First-principles data

1. Mo substituting for Si at the coincidence interface of tetragonal MoSi2(110) with β-Si3N4(0001), preferred site, one antisite defect in every 0.53 nm², 3:1 surface cells coincident, 29.9° twist, Si3N4 lattice strained by 3.1% and 2.8%: DFT-r2SCAN (remark: an idealized interface, with no sites tried inside the Si3N4) smallest Mo-N interatomic spacing involving the antisite atom 1.87 Å, minimum Mo-Mo interatomic distance measured from the antisite atom 2.54 Å, Bader atomic charge, Mo antisite atom 0.82 e, Hirshfeld-partitioned magnetic moment of the antisite Mo 0.00 μ_B, Voronoi-partitioned volume per atom for the Mo antisite atom 14.6 Å^3